Simulation summary

With DFT-PBEsol, we obtain for a neutral Al vacancy in L12 AlFe3 (space group Pm-3m) (32-atom cell) (remark: doubtful) a total spin moment ms of the cell of 55.06 μ_B. With DFT-PBEsol, we obtain for a neutral H interstitial in PtCuAl4 (space group P4/mmm) (24-atom cell) a density of states within about 0.4 eV of the Fermi energy of 0.319 states/eV per atom. With DFT-PBE, we obtain for Pd2LiAsO4 (space group P4/nmm) an enthalpy of formation of -0.97 eV per atom. With HSE06@PBE, we obtain for a (10-11)-oriented surface of ilmenite NbLiO3 (13.0 Å thick layer) a calculated min. direct gap of 5.595 eV. Measurements on bulk NbLiO3 (R3c) find a smallest direct gap of 4.3 eV (single crystal, 298 K, direct transition). Calculations on a (110) film of CoSi2 (about 8 Å thick, with Fe for the outermost Si) with DFT-PBEsol yield an average nearest-neighbor distance of 2.267 Å, a vertical distance between the top and bottom atoms of 5.717 Å and a minimum distance d_min from a substitution site to any atom in the rest of the slab of 2.292 Å. Calculations on a neutral W vacancy (site 2 of 2) in W3Ag (space group P2/m) (24-atom cell, Ag-rich) with DFT-PBE yield a formation energy of 2.56 eV. Calculations on Ga2Al6Te3Se5 (space group Pm) with DFT (LDA) yield a direction-averaged hole mass mh (harmonic mean) of 0.347 m₀. With DFT-PBEsol, we obtain for SnHfS4 (space group Imma) an a-axis lattice constant of 7.212 Å, a unit-cell parameter b of 7.298 Å and a unit-cell parameter c of 10.39 Å. With DFT (r2SCAN), we obtain for a (110)-oriented surface of CrW2NbP2 (space group P4mm) (4.5 Å thick layer) (remark: doubtful) a surface energy per unit area of 1.75 J m-2. Calculations on a (010) film of CoNiSi2 (about 12 Å thick (on the ordered crystal's own axes), with Ir for the outermost Co) with DFT-PBEsol yield an electron work function of 4.66 eV. With vdW-DF-C09, we obtain for ZrHfN2 (space group P-6m2) (remark: doubtful: it includes the strain energy of another functional's geometry) an enthalpy of formation of -2.20 eV per atom. With Stillinger-Weber (force field), we obtain for HgCd2Zn3S6 (space group Pm) an aggregate shear-wave velocity VS of 2.413 km/s and an elastic-constant Debye temperature TD of 286.5 K. With DFT-PBEsol, we obtain for the (001) surface of ZrO2 (space group Pnma) (14.5 Å film) a CBM depth below vacuum of 2.37 eV. Experimentally, ZrO2 (phase not stated) has an electron affinity of 2.5 eV. With DFT-PBEsol, we obtain for CdO (space group Fm-3m) a density of states within about 0.4 eV of the Fermi energy of 0.298 states/eV per atom. Calculations on the (010) surface of Mg2ZnO3 (space group Immm) (4.2 Å film) with DFT-PBEsol yield a CBM depth below vacuum of 2.72 eV. With DFT-PBEsol, we obtain for a neutral Zn vacancy (site 2 of 4) in Cd4Zn4STe7 (space group P1) (32-atom cell, from the pure elements) (remark: doubtful: it includes the strain energy of another functional's geometry) a formation energy of 2.11 eV.